tetragonal In4GaAl3Sb8 in P-4m2 / r2SCAN / E_f: -0.24 eV per atom
BaSbO2Cl in Cmcm / GAM / static dielectric constant κ: 12.9